Calculated properties

| Compound | Case | Functional | Remark | Result |
|---|---|---|---|---|
| diffusion of F along the coincidence interface between Cu(111) and N-terminated TiN(111) | near-coincidence 4:3 cell, rotated through 30°, TiN layer under -2.4% and -2.4% in-plane strain | DFT-PBEsol | the same calculation in r2SCAN missed its lab check; an idealized interface | migration barrier of the pair of substitutional F and a vacancy on Cu sites (along [-101]) 0.66 eV; migration barrier of the pair of substitutional F and a vacancy on Cu sites (along [1-21]) 0.66 eV |
| a-InGaO (In:Ga = 1:2) | Ga atom (bonded to 5 O at 1.85 to 2.05 Å), no defects, quench #3 | r²SCAN with semicore states | such values missed their lab check; a learned potential made the glass | quadrupole coupling C_Q of ⁷¹Ga 28.0 MHz |
| HI_ads → H_ads + I_ads on Mo5Si3(110), Si-terminated | - | harmonic transition-state theory on optB88-vdW//rev-vdW-DF2 | the same calculation in rev-vdW-DF2 missed its lab check on barriers | log10 of the forward rate constant in s⁻¹ (200 °C) 12.3; log10 of the forward rate constant in s⁻¹ (300 °C) 12.4; log10 of the forward rate constant in s⁻¹ (400 °C) 12.5; log10 of the backward rate constant in s⁻¹ (300 °C, per site at unit coverages) -5.0; log10 of the reaction probability per collision from the gas (300 °C) 0.0 |
| the reaction Al(iPr-amd)(CH3)* → Al(iPr-amd)* + CH3* on Al-terminated NiAl(100) | iPr-amd: N,N'-diisopropylacetamidinate | optB88-vdW//rev-vdW-DF2 | this method puts whole depositions too far uphill | reaction energy (each species adsorbed separately) 0.04 eV |
| aqueous oxidation of the Ge-Si bond of Ge(OH)2-Si on an edge of a ten-atom cage cut from silicon and capped with H, as on a (100) face, with Si elsewhere (a cluster model of SiGe) by HO2⁻ | 3 extra explicit H2O, [etchant] = 1 M, multistep oxidation pathway | r²SCAN-D4/SMD//B3LYP-D4 | this method missed its lab check | Gibbs energy of the reactant complex relative to the separated reactants (25 °C) -8.1 kJ/mol; Gibbs energy of the first transition state relative to the separated reactants (Si-O forms, 25 °C) 20.6 kJ/mol; Gibbs energy of the intermediate relative to the separated reactants (with the bond whole, 25 °C) -10.0 kJ/mol; Gibbs energy of the second transition state relative to the separated reactants (Ge-O forms, Ge-Si breaks and O-O breaks, 25 °C) -7.7 kJ/mol; Gibbs energy of the product complex relative to the separated reactants (25 °C) -424.6 kJ/mol |
| bare (100) surface of TiN | ordered monolayer of the carboxylic acid C12H24O3 (R-COOH → RCOO* + ½ H2, R = 11-hydroxyundecyl), grafting density 4.48 molecules/nm², 2 per simulation cell | optB88-vdW on rev-vdW-DF2 geometries | not checked against measurements; noisy by about 0.05 eV | work function of the uncoated surface 3.19 eV |
| low-k organosilicate cluster model Si(CH3)2O(SiH2O) (ring), Si-O bond of Si(CH3)2-O, aqueous cleavage by HF2⁻ | 3 extra explicit H2O, [etchant] = 1 M, associative pathway | ωB97M-V/SMD//B3LYP-D4 | this method missed its lab check | Gibbs energy barrier at 25 °C (largest rise from the reactants or any minimum reached first) 32.5 kJ/mol; log10 of the Eyring rate per bond in s⁻¹ (25 °C, 1 mol/L of etchant) 7.1; log10 of the second-order Eyring rate constant per bond in L mol⁻¹ s⁻¹ (25 °C, dilute limit) 7.1 |
| MoF dissociation (MoF* → Mo* + F*) on Mo3Si(110), Si terminated, at an Si precoverage of 14.8 per nm² | slab cell with a surface area of 1.35 nm² | RPBE//rev-vdW-DF2 | the layer has a lower arrangement that the search missed; the barrier may be too high, as the path starts above the reactants' lowest state; the saddle has no imaginary mode on a rigid slab; the surface itself rearranges; a lower path, on which other bonds change too, may exist | energy of the transition state less that on the clean surface, both relative to the gas -0.47 eV |
| N on Si's site near the interface of pseudomorphic Si0.75Ge0.25 on Si(001) | 7.2 Å into the Si from interface 1, at a site bonded to 4 Si | TASK | one site in one model; the same calculation in HSE06 missed its lab check | effective correlation energy U (charge 0) 0.62 eV |
| 4H-SiC | Al-for-Si substitution complexed with a Cl-for-C substitution (Al_Si–Cl_C), 4H polytype, charge -1, spin 1/2, on the hexagonal site of C and the quasi-cubic site of Si, about C1 symmetry, nucleus: Si with 3 C at 1.83 to 1.84 Å, 1 Cl at 2.47 Å and 1 Si at 2.63 Å, with the most spin | DD-PBE0 on HSE06 geometries | - | net spin on the atom (in its Voronoi cell) 0.310 electrons |
| hydroxylated monoclinic-phase HfO2(-111) at 2.3 terminal plus 2.3 bridging OH per nm² | reaction O-H* + Si2H6 → O-SiH3* + SiH4 (first ligand exchange), A_cell = 1.31 nm² | transition-state theory on HSE06-D3(BJ)//r²SCAN+rVV10 | r2SCAN+rVV10 missed its lab check on barriers | log10 of the rate of crossing the barrier in s⁻¹ (from the gas at 1 Torr, per free site, 100 °C) 1.5; log10 of the rate of crossing the barrier in s⁻¹ (from the gas at 1 Torr, per free site, 200 °C) 1.4; log10 of the rate of crossing the barrier in s⁻¹ (from the gas at 1 Torr, per free site, 300 °C) 1.3; log10 of the rate of crossing the barrier in s⁻¹ (from the gas at 1 Torr, per free site, 400 °C) 1.2; log10 of the rate constant of crossing the barrier in s⁻¹ (from the adsorbed state, 100 °C) 2.0; log10 of the rate constant of crossing the barrier in s⁻¹ (from the adsorbed state, 200 °C) 4.1 |
| Si(SiH3)(OH)2-H + HF + H3O⁺ (aq), Si-H bond cleavage (Si cluster) | 3 additional explicit water molecules, 1 M preassociated etchant, alternative associative pathway, not the lowest path found | DLPNO-CCSD(T)/CBS//B3LYP-D4 plus ωB97M-V/SMD solvation | this method missed its lab check | Gibbs energy barrier at 25 °C (largest rise from the reactants or any minimum reached first) 75.0 kJ/mol |
| TS2 for the aqueous HO2⁻ oxidation of the Si-Si bond in the SiF3-SiH2OH silicon cluster | 3 further explicit waters, etchant at 1 mol/L, multistep oxidation; at this point: Si-O forms, Si-Si breaks, O-O breaks and 3 H transfers | B3LYP-D4/C-PCM | - | Si-Si distance (bond to the leaving group) 2.444 Å; magnitude of the imaginary frequency 414 cm-1 |
| OH⁻-driven cleavage of the Si-O linkage of Si(OH)3-OH in water | no additional explicit waters, 1 M etchant, associative pathway | LC-ωPBE-D3(BJ)/SMD//B3LYP-D4 | this method missed its lab check; the change with temperature is unreliable; with so few waters the barrier may be far off | log10 of the Eyring rate per bond in s⁻¹ (80 °C, 1 mol/L of etchant) 3.9 |
| alpha-Al2O3 | Cl-for-O substitution complexed with a Ga-for-Al substitution (Cl_O–Ga_Al), charge 0, spin 1/2, about C1 symmetry, nucleus: O with 3 Al at 1.81 to 1.91 Å, 2.47 Å from the atom with the most spin | r²SCAN on HSE06 geometries | this charge is never the stable one | net spin on the atom (in its Voronoi cell) 0.022 electrons |
| monoclinic (P21/c) ZrO2 with Al on 12.5% of the cation sites and compensating vacancies on 3.12% of the O sites | clamped to the polar phase's (001) plane at 0% biaxial strain, in its own lowest orientation, one quasi-random Zr28Al4O62 cell | r²SCAN+rVV10 | - | mean Born effective charge of Al 3.43 e; mean Born effective charge of Zr 5.17 e; mean Born effective charge of O -2.56 e |
| amorphous Al2O3 film with Mo(110) top and bottom electrodes and 6.2 × 10¹⁴ cm⁻² of extra oxygen | Mo atom (bonded to 1 O at 2.21 Å, 9 Mo at 2.59 to 3.25 Å and 1 Al at 2.75 Å; bonded to the added Al; in the electrode's outer plane) at Al on Mo's site (1.0 Å outside the electrode's outer plane) in a stack | DFT-r2SCAN | one small model of the interface; the stack has a lower, rebuilt form | Bader charge of Mo (ground state) 0.07 e |
| reaction SiBr* + H* → HBr* + Si* on Si-terminated ZrSi2(021) (axes c < a < b) | - | harmonic transition-state theory on optB88-vdW//rev-vdW-DF2 | the same calculation in rev-vdW-DF2 missed its lab check on barriers; only an estimate, as no saddle converged | log10 of the forward rate constant in s⁻¹ (200 °C, per site at unit coverages) -5.3; log10 of the forward rate constant in s⁻¹ (300 °C, per site at unit coverages) -2.1; log10 of the forward rate constant in s⁻¹ (400 °C, per site at unit coverages) 0.1; log10 of the backward rate constant in s⁻¹ (300 °C, per site at unit coverages) 10.4 |
| B substituting for W in amorphous W36Si14N50 | arithmetic mean over sites | RPBE on r²SCAN geometries | not checked against measurements; a learned potential made the glass; some hops don't start from their lowest state; sites were chosen for an easy hop of the host's atom | barrier to hop into a neighbouring W vacancy 1.27 eV |
| amorphous Al2SiO5 | one Ne atom, at one cell's lowest site, centred 2.62 Å from the nearest atom of the undisturbed glass, closest contact Ne to O 2.66 Å | r²SCAN on r²SCAN+rVV10 geometries | not checked against measurements; a learned potential made the glass | solution energy (from the free gas, negative if bound) 0.01 eV |
| wurtzite AlN | O-for-N substitution (O_N), spin magnetic moments of 1 and 0 μB in charge states 0 and -1, respectively | DFT-r2SCAN | one charge is never the lowest (negative U); one vibration describes it poorly; such values missed their lab check | Huang Rhys factor (charge 0, from the geometry of charge -1) 37; effective phonon energy (charge 0, along the 0/-1 configuration coordinate) 38 meV; effective phonon energy (charge -1, along the 0/-1 configuration coordinate) 38 meV; emission width at 0 K (hole capture at charge -1) 0.56 eV |
| SiMe3(NMe2) adsorbed on α-cristobalite SiO2(101) with 4.9 NH2 per nm² | not dissociated, surface concentration 0.61E14 cm-2 | rev-vdW-DF2//r²SCAN+rVV10 | not checked against measurements; the surface is metastable, as it has a lower form | adsorption energy (negative if bound) -0.61 eV |
| interstitial S impurity in the subsurface of Ru(10-15) (stepped) | 1.0 S/nm², most stable site at a depth of 2.15–4.3 Å | rev-vdW-DF2 | a host atom moved far off its site; metastable, as a structure with a displaced host atom lies over 1 eV lower | height of S above the clean surface's top atoms -4.66 Å; distance from S to the nearest Ru 2.12 Å; Bader charge of S -0.42 e |
| elementary step Si3H8* → H* + SiH3SiH2SiH2* on an Si-terminated MnP-type RhSi(011) slab (lattice setting b < a < c) carrying 12.6 preadsorbed Si per nm² | slab cell with a surface area of 1.58 nm² | rev-vdW-DF2 | not checked against measurements; the search may have missed a lower arrangement of the layer | reaction energy (each species adsorbed separately) -0.75 eV |